crystal	symmetry	system	theory	computed direct gap Eg,dir [eV]
BiAsSe3	#160	2D sheet, 3 layers thick	HSE06	0.863
MgOsO4	Cmmm	-	HSE12+SOC	2.329
(0 1 0) Pb2CdS2Se surface	#1	thickness t = 8.4 Å	PBEsol	0.995
(1 1 0) Pb3SnSe4 surface	#123	thickness t = 12.1 Å	HISS	1.466